{"compound": "Ca2Cu7Al12", "space_group": "P-3", "method": "DFT-r2SCAN", "volume-normalised absorption cross-section of a small spherical particle in water over 400–700 nm [μm²/μm³]": 11, "volume-normalised absorption cross-section of a small spherical particle in water over 700–1350 nm [μm²/μm³]": 3.7}
{"compound": "La6N2Se3S", "space_group": "C2/m", "method": "DFT-r2SCAN", "volume-normalised absorption cross-section of a small spherical particle in water over 400–700 nm [μm²/μm³]": 13, "volume-normalised absorption cross-section of a small spherical particle in water over 700–1350 nm [μm²/μm³]": 22}
{"compound": "BaMg2Zn2", "space_group": "I4/mmm", "method": "DFT-r2SCAN", "volume-normalised absorption cross-section of a small spherical particle in water over 400–700 nm [μm²/μm³]": 26, "volume-normalised absorption cross-section of a small spherical particle in water over 700–1350 nm [μm²/μm³]": 5.7}
{"compound": "C", "space_group": "Fmmm", "method": "r2SCAN+rVV10", "volume-normalised absorption cross-section of a small spherical particle in water over 400–700 nm [μm²/μm³]": 10, "volume-normalised absorption cross-section of a small spherical particle in water over 700–1350 nm [μm²/μm³]": 5.7}
{"compound": "Sc8CTe3S3", "space_group": "R-3m", "method": "DFT-r2SCAN", "volume-normalised absorption cross-section of a small spherical particle in water over 400–700 nm [μm²/μm³]": 20, "volume-normalised absorption cross-section of a small spherical particle in water over 700–1350 nm [μm²/μm³]": 9.4}
{"compound": "Sr3Pd7Ga2", "space_group": "R-3m", "method": "DFT-r2SCAN", "volume-normalised absorption cross-section of a small spherical particle in water over 400–700 nm [μm²/μm³]": 21, "volume-normalised absorption cross-section of a small spherical particle in water over 700–1350 nm [μm²/μm³]": 6.0}
{"compound": "Y2CuAl7", "space_group": "P4mm", "method": "DFT-r2SCAN", "volume-normalised absorption cross-section of a small spherical particle in water over 400–700 nm [μm²/μm³]": 10, "volume-normalised absorption cross-section of a small spherical particle in water over 700–1350 nm [μm²/μm³]": 3.9}
{"compound": "ScMg2Pt2", "space_group": "Pmmn", "method": "DFT-r2SCAN", "volume-normalised absorption cross-section of a small spherical particle in water over 400–700 nm [μm²/μm³]": 26, "volume-normalised absorption cross-section of a small spherical particle in water over 700–1350 nm [μm²/μm³]": 4.7}
{"compound": "ScHfIrGa", "space_group": "P4mm", "method": "DFT-r2SCAN", "volume-normalised absorption cross-section of a small spherical particle in water over 400–700 nm [μm²/μm³]": 15, "volume-normalised absorption cross-section of a small spherical particle in water over 700–1350 nm [μm²/μm³]": 4.8}
{"compound": "La2Zn3Ge4", "space_group": "Cmce", "method": "DFT-r2SCAN", "volume-normalised absorption cross-section of a small spherical particle in water over 400–700 nm [μm²/μm³]": 12, "volume-normalised absorption cross-section of a small spherical particle in water over 700–1350 nm [μm²/μm³]": 3.9}
{"compound": "Sr3Ga8", "space_group": "Immm", "method": "DFT-r2SCAN", "volume-normalised absorption cross-section of a small spherical particle in water over 400–700 nm [μm²/μm³]": 16, "volume-normalised absorption cross-section of a small spherical particle in water over 700–1350 nm [μm²/μm³]": 6.5}
{"compound": "La4RhSb", "space_group": "C2/c", "method": "DFT-r2SCAN", "volume-normalised absorption cross-section of a small spherical particle in water over 400–700 nm [μm²/μm³]": 18, "volume-normalised absorption cross-section of a small spherical particle in water over 700–1350 nm [μm²/μm³]": 5.7}
{"compound": "YScB12", "space_group": "P4/mmm", "method": "DFT-r2SCAN", "volume-normalised absorption cross-section of a small spherical particle in water over 400–700 nm [μm²/μm³]": 11, "volume-normalised absorption cross-section of a small spherical particle in water over 700–1350 nm [μm²/μm³]": 21}
{"compound": "PdCu3", "space_group": "I4/mmm", "method": "DFT-r2SCAN", "volume-normalised absorption cross-section of a small spherical particle in water over 400–700 nm [μm²/μm³]": 22, "volume-normalised absorption cross-section of a small spherical particle in water over 700–1350 nm [μm²/μm³]": 4.9}
{"compound": "Pd4Cu5As", "space_group": "C2/m", "method": "DFT-r2SCAN", "volume-normalised absorption cross-section of a small spherical particle in water over 400–700 nm [μm²/μm³]": 20, "volume-normalised absorption cross-section of a small spherical particle in water over 700–1350 nm [μm²/μm³]": 4.5}
{"compound": "Pd3VTe4", "space_group": "P-43m", "method": "r2SCAN+rVV10", "volume-normalised absorption cross-section of a small spherical particle in water over 400–700 nm [μm²/μm³]": 22, "volume-normalised absorption cross-section of a small spherical particle in water over 700–1350 nm [μm²/μm³]": 7.8}